DFT results

According to r2SCAN with a full core hole, an O atom (neighbours Ga at 1.83 Å (which has 4 O), Zn at 2.04 Å (4 O), Zn at 2.08 Å (4 O), Zn at 2.23 Å (5 O); 3.88 Å from the defect) at an O vacancy (charge +2; the missing O was bonded to 4 Zn; nearest metals Zn at 1.6 Å, Zn at 1.9 Å, Zn at 2.2 Å, Zn at 2.5 Å and Zn at 3.1 Å) in amorphous Ga-Zn-O with Ga:Zn = 1:5 (remark: such values missed their lab check; a learned potential made the glass; includes a lasting rearrangement of the glass) has an O K-edge XAS onset shift vs. the same atom in the defect-free structure of -0.56 eV and an E_centroid(with defect) − E_centroid(without defect) for the same atom's O K-edge absorption of -0.10 eV.
At the r2SCAN with a full core hole level, an O atom (neighbours Zn at 2.05 Å (which has 4 O), In at 2.05 Å (5 O), Zn at 2.07 Å (4 O), In at 2.28 Å (5 O); 2.5 Å from the defect) at an O vacancy (charge +2; the missing O was bonded to 1 In and 3 Zn; nearest metals Zn at 2.0 Å, Zn at 2.0 Å, Zn at 2.3 Å, In at 2.7 Å and In at 3.3 Å) in amorphous In-Zn-O with In:Zn = 2:1 (remark: such values missed their lab check; a learned potential made the glass) shows an O K-edge XAS onset shift vs. the same atom in the defect-free structure of -0.43 eV and an E_centroid(with defect) − E_centroid(without defect) for the same atom's O K-edge absorption of -0.02 eV.
At the r2SCAN with a full core hole level, an O atom (neighbours Zn at 1.89 Å (which has 3 O), Zn at 1.96 Å (4 O), Zn at 2.00 Å (4 O), Zn at 2.04 Å (4 O); 2.74 Å from the defect) at an O vacancy (charge +2; the missing O was bonded to 1 In and 3 Zn; nearest metals Zn at 2.0 Å, Zn at 2.5 Å, In at 2.5 Å, Zn at 2.9 Å and Zn at 3.2 Å) in low-density amorphous InGaZnO4 (4.75 g/cm³) (remark: such values missed their lab check; a learned potential made the glass) shows an O K-edge XAS onset shift vs. the same atom in the defect-free structure of 0.09 eV and an E_centroid(with defect) − E_centroid(without defect) for the same atom's O K-edge absorption of -0.11 eV.
At the r2SCAN with half a core hole level, an O atom (of a hydroxyl; neighbours Ga at 1.93 Å (which has 5 O), In at 2.23 Å (6 O); H at 0.987 Å; 0.99 Å from the defect) at interstitial H (charge +1; as a hydroxyl; nearest metals Ga at 2.4 Å, In at 2.6 Å, Ga at 2.7 Å, Ga at 3.1 Å and Ga at 3.2 Å) in In-Ga-Zn oxide (amorphous, 3:2:1 metal atomic ratio) (remark: such values missed their lab check; a learned potential made the glass; includes a lasting rearrangement of the glass) shows an O K-edge XAS onset shift vs. the same atom in the defect-free structure of 2.29 eV and an E_centroid(with defect) − E_centroid(without defect) for the same atom's O K-edge absorption of 1.48 eV.
According to r2SCAN with half a core hole, an O atom (of a hydroxyl; neighbours Ga at 1.88 Å (which has 4 O), In at 2.15 Å (6 O); H at 0.975 Å; 0.98 Å from the defect) at interstitial H (charge +1; as a hydroxyl; nearest metals Ga at 2.4 Å, Ga at 2.6 Å, In at 2.7 Å, Ga at 2.8 Å and Ga at 3.0 Å) in In-Ga-Zn oxide (amorphous, 2:3:1 metal atomic ratio) (remark: such values missed their lab check; a learned potential made the glass) has an O K-edge XAS onset shift vs. the same atom in the defect-free structure of 2.16 eV and an E_centroid(with defect) − E_centroid(without defect) for the same atom's O K-edge absorption of 1.25 eV.
According to r2SCAN with a full core hole, an O atom (of a hydroxyl; neighbours Ga at 2.03 Å (which has 5 O), Zn at 2.04 Å (4 O), In at 2.16 Å (6 O); H at 0.994 Å; 0.99 Å from the defect) at interstitial H (charge +1; as a hydroxyl; nearest metals Zn at 2.4 Å, Ga at 2.5 Å, In at 2.7 Å, Zn at 2.8 Å and Zn at 2.9 Å) in In-Ga-Zn oxide (amorphous, 1:2:1 metal atomic ratio) (remark: such values missed their lab check; a learned potential made the glass) has an O K-edge XAS onset shift vs. the same atom in the defect-free structure of 1.77 eV and an E_centroid(with defect) − E_centroid(without defect) for the same atom's O K-edge absorption of 0.78 eV.
At the LAK with a full core hole on r2SCAN geometries level, an O atom (neighbours Ga at 1.84 Å (which has 4 O), Ga at 1.91 Å (4 O), Ga at 1.94 Å (3 O); 2.43 Å from the defect) at an O vacancy (charge 0; the missing O was bonded to 2 In and 1 Ga; nearest metals Ga at 1.4 Å, In at 2.1 Å, In at 2.5 Å, Ga at 2.9 Å and Ga at 3.3 Å) in amorphous In-Ga-O with In:Ga = 1:2 (remark: such values missed their lab check; a learned potential made the glass) shows an O K-edge XAS onset shift vs. the same atom in the defect-free structure of 0.33 eV and an E_centroid(with defect) − E_centroid(without defect) for the same atom's O K-edge absorption of -0.21 eV.
At the r2SCAN with a full core hole level, an O atom (neighbours Ga at 1.83 Å (which has 4 O), Ga at 1.86 Å (3 O), In at 2.21 Å (6 O); 2.3 Å from the defect) at an O vacancy (charge 0; the missing O was bonded to 3 Ga; nearest metals Ga at 1.6 Å, Ga at 1.7 Å, Ga at 2.4 Å, Ga at 2.8 Å and Ga at 3.2 Å) in In-Ga-Zn oxide (amorphous, 1:4:1 metal atomic ratio) (remark: such values missed their lab check; a learned potential made the glass) shows an O K-edge XAS onset shift vs. the same atom in the defect-free structure of -0.22 eV and an E_centroid(with defect) − E_centroid(without defect) for the same atom's O K-edge absorption of -0.27 eV.
At the r2SCAN with half a core hole level, an O atom (neighbours Ga at 1.75 Å (which has 4 O), Ga at 1.76 Å (4 O); 1.56 Å from the defect) at an O vacancy (charge +2; the missing O was bonded to 2 Ga; nearest metals Ga at 2.7 Å, Ga at 2.7 Å, Ga at 2.9 Å, Ga at 2.9 Å and Ga at 3.4 Å) in amorphous In-Ga-O with In:Ga = 1:5 (remark: such values missed their lab check; a learned potential made the glass; includes a lasting rearrangement of the glass) shows an O K-edge XAS onset shift vs. the same atom in the defect-free structure of -1.28 eV and an E_centroid(with defect) − E_centroid(without defect) for the same atom's O K-edge absorption of -0.43 eV.
At the r2SCAN with half a core hole level, an O atom (neighbours Ga at 1.87 Å (which has 4 O), Ga at 1.88 Å (5 O), Ga at 1.89 Å (4 O); 2.45 Å from the defect) at an O vacancy (charge 0; the missing O was bonded to 2 Ga and 1 Zn; nearest metals Ga at 1.3 Å, Zn at 1.8 Å, Ga at 2.4 Å, Ga at 2.9 Å and Zn at 3.5 Å) in amorphous Ga-Zn-O with Ga:Zn = 5:1 (remark: such values missed their lab check; a learned potential made the glass) shows an O K-edge XAS onset shift vs. the same atom in the defect-free structure of -0.44 eV and an E_centroid(with defect) − E_centroid(without defect) for the same atom's O K-edge absorption of -0.24 eV.
According to r2SCAN with a full core hole, an O atom (neighbours Zn at 2.01 Å (which has 4 O), Zn at 2.04 Å (5 O), In at 2.12 Å (5 O), In at 2.15 Å (5 O); 2.12 Å from the defect) at an O vacancy (charge +2; the missing O was bonded to 1 In, 1 Ga and 2 Zn; nearest metals Zn at 1.8 Å, In at 2.1 Å, Zn at 2.5 Å, Ga at 2.7 Å and Zn at 3.1 Å) in In-Ga-Zn oxide (amorphous, 2:1:3 metal atomic ratio) (remark: such values missed their lab check; a learned potential made the glass; includes a lasting rearrangement of the glass) has an O K-edge XAS onset shift vs. the same atom in the defect-free structure of 0.15 eV and an E_centroid(with defect) − E_centroid(without defect) for the same atom's O K-edge absorption of 0.62 eV.
According to r2SCAN with a full core hole, the O atom (of those within 4 Å) whose 1s level changes most at an O vacancy (charge +2) in In-Ga-Zn oxide (amorphous, 3:1:1 metal atomic ratio) (remark: such values missed their lab check; a learned potential made the glass; some sites aren't minima in HSE06; some sites include a lasting rearrangement of the glass) has a mean O K-edge threshold shift with respect to the defect-free structure at the same site, 4 sites bonded to 3 In of -0.08 eV, a mean O K-edge threshold shift with respect to the defect-free structure at the same site, 4 sites bonded to 4 In of -0.43 eV, a mean O K-edge threshold shift with respect to the defect-free structure at the same site, 5 sites bonded to 1 In, 1 Ga and 1 Zn of -0.44 eV, a change in centroid energy of an atom's O K-edge absorption on introducing the defect, average of 34 sites of -0.09 eV, a change in centroid energy of an atom's O K-edge absorption on introducing the defect, lowest of 34 sites of -0.34 eV and an O K-edge absorption centroid shift relative to the same atom without the defect, maximum over 34 sites of 0.21 eV.
At the r2SCAN with half a core hole level, an O atom (neighbours Ga at 1.85 Å (which has 4 O), Ga at 1.94 Å (4 O), Ga at 2.00 Å (5 O), Zn at 2.13 Å (4 O); 3.28 Å from the defect) at an O vacancy (charge +2; the missing O was bonded to 2 Ga and 1 Zn; nearest metals Ga at 2.7 Å, Ga at 3.2 Å, Ga at 3.3 Å, Zn at 3.4 Å and Ga at 3.5 Å) in amorphous Ga-Zn-O with Ga:Zn = 1:1 (remark: such values missed their lab check; a learned potential made the glass; includes a lasting rearrangement of the glass) shows an O K-edge XAS onset shift vs. the same atom in the defect-free structure of -0.15 eV and an E_centroid(with defect) − E_centroid(without defect) for the same atom's O K-edge absorption of 0.52 eV.
According to LAK with a full core hole on r2SCAN geometries, an O atom (neighbours Ga at 1.85 Å (which has 4 O), In at 2.16 Å (5 O), In at 2.24 Å (3 O); 3.08 Å from the defect) at an O vacancy (charge 0; the missing O was bonded to 3 In; nearest metals In at 1.6 Å, In at 2.2 Å, In at 2.6 Å, In at 2.8 Å and Ga at 3.0 Å) in amorphous In-Ga-O with In:Ga = 3:1 (remark: such values missed their lab check; a learned potential made the glass) has an O K-edge XAS onset shift vs. the same atom in the defect-free structure of -0.22 eV and an E_centroid(with defect) − E_centroid(without defect) for the same atom's O K-edge absorption of -0.19 eV.
At the LAK with a full core hole on r2SCAN geometries level, an O atom (of a hydroxyl; neighbours Ga at 1.86 Å (which has 5 O), In at 2.24 Å (6 O); H at 0.996 Å; 1.0 Å from the defect) at interstitial H (charge +1; as a hydroxyl; nearest metals Ga at 2.4 Å, In at 2.6 Å, In at 2.8 Å, In at 2.9 Å and Zn at 3.2 Å) in amorphous In-Ga-Zn oxide (In:Ga:Zn = 10:1:1) (remark: such values missed their lab check; a learned potential made the glass; includes a lasting rearrangement of the glass) shows an O K-edge XAS onset shift vs. the same atom in the defect-free structure of 2.34 eV and an E_centroid(with defect) − E_centroid(without defect) for the same atom's O K-edge absorption of 0.94 eV.
At the r2SCAN with half a core hole level, an O atom (neighbours In at 2.03 Å (which has 5 O), In at 2.08 Å (3 O), In at 2.09 Å (5 O); 2.55 Å from the defect) at an O vacancy (charge 0; the missing O was bonded to 3 In; nearest metals In at 1.5 Å, In at 2.2 Å, In at 2.6 Å, In at 3.5 Å and Zn at 3.5 Å) in In-Ga-Zn oxide (amorphous, 5:1:6 metal atomic ratio) (remark: such values missed their lab check; a learned potential made the glass; includes a lasting rearrangement of the glass) shows an O K-edge XAS onset shift vs. the same atom in the defect-free structure of -0.59 eV and an E_centroid(with defect) − E_centroid(without defect) for the same atom's O K-edge absorption of 0.06 eV.
At the LAK with a full core hole on r2SCAN geometries level, an O atom (neighbours Ga at 1.93 Å (which has 5 O), In at 2.13 Å (5 O), In at 2.14 Å (5 O); 2.8 Å from the defect) at an O vacancy (charge 0; the missing O was bonded to 2 In and 1 Ga; nearest metals Ga at 1.7 Å, In at 1.9 Å, In at 2.4 Å, In at 3.0 Å and Ga at 3.1 Å) in amorphous In-Ga-O with In:Ga = 2:1 (remark: such values missed their lab check; a learned potential made the glass) shows an O K-edge XAS onset shift vs. the same atom in the defect-free structure of -0.28 eV and an E_centroid(with defect) − E_centroid(without defect) for the same atom's O K-edge absorption of 0.08 eV.
According to r2SCAN with half a core hole, an O atom (neighbours Ga at 1.83 Å (which has 4 O), Ga at 2.01 Å (5 O), Ga at 2.10 Å (5 O); 2.22 Å from the defect) at an O vacancy (charge +2; the missing O was bonded to 3 Ga; nearest metals Ga at 1.8 Å, Ga at 2.5 Å, Ga at 2.5 Å, Ga at 2.5 Å and Ga at 3.1 Å) in amorphous Ga2O3 (remark: such values missed their lab check; a learned potential made the glass; includes a lasting rearrangement of the glass) has an O K-edge XAS onset shift vs. the same atom in the defect-free structure of -0.39 eV and an E_centroid(with defect) − E_centroid(without defect) for the same atom's O K-edge absorption of -0.53 eV.
At the r2SCAN with half a core hole level, a hydroxyl's O at interstitial H (charge +1) in In-Ga-Zn oxide (amorphous, 2:2:1 metal atomic ratio) (remark: such values missed their lab check; a learned potential made the glass; some sites include a lasting rearrangement of the glass) shows an O K-edge onset shift relative to the same atom without the defect, averaged over 33 sites of 1.97 eV, a lowest value over 33 sites of the oxygen K-edge X-ray absorption onset shift, referenced to the same atom without the defect of 1.13 eV, a highest value over 33 sites of the oxygen K-edge X-ray absorption onset shift, referenced to the same atom without the defect of 2.91 eV, a spread (1 s.d.) of the X-ray absorption onset shift at the oxygen K edge among 33 sites of 0.46 eV and a mean O K-edge threshold shift with respect to the defect-free structure at the same site, 3 sites bonded to 2 Ga of 2.18 eV.
At the LAK with a full core hole on r2SCAN geometries level, an O atom (of a hydroxyl; neighbours Zn at 2.00 Å (which has 4 O), In at 2.17 Å (6 O), In at 2.24 Å (6 O); H at 1.020 Å; 1.02 Å from the defect) at interstitial H (charge +1; as a hydroxyl; nearest metals Zn at 2.3 Å, Zn at 2.4 Å, In at 2.4 Å, Zn at 2.4 Å and In at 2.8 Å) in amorphous In-Zn-O with In:Zn = 1:2 (remark: such values missed their lab check; a learned potential made the glass) shows an O K-edge XAS onset shift vs. the same atom in the defect-free structure of 1.89 eV and an E_centroid(with defect) − E_centroid(without defect) for the same atom's O K-edge absorption of 1.36 eV.